ScNbMnFe in P42/mmc by PET-OMat-S (machine-learned potential) => lowest optical phonon at the zone centre (negative if imaginary) 117.7 cm⁻¹
BrMgSbTe<sub>2</sub> in C2/m, constrained to the MgSbTe<sub>2</sub>I lattice by evGW@r2SCAN => computed band gap 2.14 eV